Compound  Symmetry  Method  B$_0$ [GPa]
NiAl$_7$  P$\bar{6}$m2, no. 187  PET-OMat-S (machine-learned potential)  84